harmonic transition-state theory on RPBE//rev-vdW-DF2 gives H atom transfer from adsorbed C₂H₆ to the Al-terminated Al₃Ti(110) surface, leaving C₂H₅* a log10 k_fwd (s⁻¹) at 200 °C of -6.6, a log10 k_fwd (s⁻¹) at 300 °C of -3.4, a log10 k_fwd (s⁻¹) at 400 °C of -1.2, a log10 kb (s⁻¹ per site, unit coverages) at 300 °C of 4.1 and a log10 of the reaction probability per incident gas molecule at 300 °C of -18.0.
transition-state theory on r2SCAN+rVV10 predicts that the reaction C=C + H2O → C(OH)-CH of one molecule with one C=C bond in a-C:H with 36 at.% H (modeled as C₉₆H₅₄) (at one 1.37 Å bond picked for a low product, with the attacked C bonded to 1 H and 2 C, and the double bond's other C to 3 C at angles of 108° and 127° to the bond) (remark: not checked against measurements; the glass is a bond-switching model; may be several orders of magnitude too high; no tunnelling or back reaction) has a log10(k/s⁻¹) at 25 °C, with the molecule already next to the bond of -34.9 and a log10 per-bond rate (s⁻¹, equilibrated with 1 bar of gas, 25 °C) of -35.0.
RPBE//rev-vdW-DF2 predicts that Br atom transfer from adsorbed SiBr₂Cl₂ to the Si-terminated NbSi₂(101̄2) surface, leaving SiBrCl₂* has an ETS relative to the gas-phase reactant of 0.83 eV.
HSE06 on r2SCAN+rVV10 geometries gives α-PbO₂-type TiO₂ co-doped with 1 Ga on Ti sites and 1 Cl on O sites in 8 formula units (minimum-energy configuration among those examined, symmetry P1, at zero applied stress) (remark: not checked against measurements; the α-PbO2-type cell's phonons weren't tested) a calculated electronic band gap of 4.02 eV.
transition-state theory on r2SCAN+rVV10 predicts that the reaction MoO2(acac)2 → MoO(acac)2* + O* (MoO2(acac)2 = bis(acetylacetonato)dioxomolybdenum) at a full inhibitor layer of butanethiol (bound by BuSH → C4H9S* + ½ H2; 5.9 per nm²) on clean (110) surface of molybdenum (lateral cell area 1.54 nm², under 10 Pa of gas) (remark: not checked against measurements; from a constrained structure, not a true saddle; with estimated vibrations) has a log10(A / s⁻¹) for the reaction from the adsorbed state at 250 °C of 9.4 and a decadic logarithm of the rate coefficient in s⁻¹ for reaction out of the adsorbed state at 250 °C of -44.5.
LDA on r2SCAN+rVV10 geometries gives Ga substituting for Al at the 180° domain wall on (213̄0) in wurtzite AlN (IDB* wall with one kink per 2.5 unit cells, moving by kink propagation, q = 0, wall area per defect 82 Å²) (remark: not checked against measurements) a defect-to-DW binding energy (positive means attraction) of 0.001 eV and a defect energy offset between the two domains, magnitude of 0.000 eV.
TASK on r2SCAN+rVV10 geometries gives a short-circuited metal-insulator-metal stack (metal: Al(111), insulator: wurtzite Al₀.₆₇Sc₀.₃₃N(0001)) (8 cation planes thick, ordered alloy with zigzag chains of the rarer cation, fcc Al strained to fit the film, abrupt single-domain model, with 1/3 F added for each outermost cation at its top interface) (remark: not checked against measurements; an electrode reconstructed; such voltages were far off in lab checks, mostly with the wrong sign) a built-in bias Vbi (TE minus BE electron barrier, D = 0) of 0.36 V.
HSE06 gives Cu migration by the interstitial mechanism in alpha-quartz GeO2 (P3121) (path: the lowest for long-range travel along one line, charge +1) (remark: not checked against measurements) a ΔP_min, lowest principal value of the transition-state elastic dipole tensor less the orientational average of the ground-state one (P > 0 for expansion) of -1.2 eV, a middle principal value of the elastic dipole difference between the transition state and the orientational average of the ground state, positive for expansion of 0.0 eV and a max. principal value of the migration dipole tensor, transition state minus orientational average of the ground state (> 0 for expansion) of 1.6 eV.